Q: What does WC give for TlGaBi2 [P4/mmm, tetragonal] (with the lattice vectors of TlInBi2) (remark: doubtful: the k-mesh, or the interpolation on it, may be too coarse)?
A: The average DOS within approximately ±0.2 eV of the Fermi level is 0.510 states/eV per atom and the mean Fermi speed is 6.719 10⁵ m/s.

Task: estimate the r2SCAN+D3(BJ) result for CdSn3O4 [Pmm2, orthorhombic] (at 1.5 GPa) (remark: doubtful).
Answer: average DOS within approximately ±0.2 eV of the Fermi level 0.071 states/eV per atom

Q: What does DFT (r2SCAN) give for LiAu2 [P-3m1, trigonal]?
A: The average DOS within approximately ±0.2 eV of the Fermi level is 0.244 states/eV per atom and the mean Fermi speed is 12.67 10⁵ m/s.

Q: What does DFT-PBEsol give for RbSn2PCl6 [P4/mmm, tetragonal] (biaxial ε∥ = +1.2%, (100) plane)?
A: The average DOS within approximately ±0.2 eV of the Fermi level is 1.413 states/eV per atom, the strain energy is 1.879 meV per atom and the mean in-plane normal stress in the tension-positive convention is 0.800 GPa.

Task: estimate the WC result for FeAg [P4/mmm, tetragonal].
Answer: average DOS within approximately ±0.2 eV of the Fermi level 0.974 states/eV per atom, mean Fermi speed 3.689 10⁵ m/s, spin polarisation near the Fermi level -70.18 % and largest atomic spin magnetic moment 2.734 Bohr magnetons

Q: What does DFT-PBE give for Ni4SiGe3 [Pm, monoclinic] (+2% (001) biaxial strain, out-of-plane dimension fixed)?
A: The average DOS within approximately ±0.2 eV of the Fermi level is 0.305 states/eV per atom and the mean in-plane normal stress in the tension-positive convention is 6.077 GPa.

Task: estimate the optB86b-vdW result for Tl2CO [P3m1, trigonal] (with the lattice vectors of In2CO).
Answer: average DOS within approximately ±0.2 eV of the Fermi level 0.196 states/eV per atom and mean Fermi speed 5.181 10⁵ m/s

Q: What does DFT-PBEsol give for PbTaTe3 [P6_3/mmc, hexagonal] (at 1 GPa)?
A: The average DOS within approximately ±0.2 eV of the Fermi level is 0.572 states/eV per atom.

Task: estimate the DFT-PBE result for tungsten dioxide [P4_2/mnm, tetragonal] (with the lattice vectors of GeO2).
Answer: average DOS within approximately ±0.2 eV of the Fermi level 0.515 states/eV per atom

Task: estimate the DFT (r2SCAN) result for WMo2GeSi5 [Cm] (-3.6% uniaxial strain along [010], other dimensions held).
Answer: average DOS within approximately ±0.2 eV of the Fermi level 0.075 states/eV per atom, strain energy 28.09 meV per atom and axial stress under uniaxial loading (tensile positive) -19.03 GPa

Q: What does DFT-PBEsol give for post-perovskite calcium iridate (biaxial ε∥ = -0.8%, (001) plane)?
A: The average DOS within approximately ±0.2 eV of the Fermi level is 0.573 states/eV per atom, the spin polarisation near the Fermi level is -9.07 %, the largest atomic spin magnetic moment is 0.224 Bohr magnetons, the strain energy is 1.674 meV per atom and the mean in-plane normal stress in the tension-positive convention is -2.792 GPa.

Q: What does DFT-PBE give for a sheet of CuTe (remark: doubtful)?
A: The average DOS within approximately ±0.2 eV of the Fermi level is 0.318 states/eV per atom.